the L12 TaCo3(311) surface (4.3 Å slab) was studied in r²SCAN (remark: doubtful), where its work function equals 4.36 eV.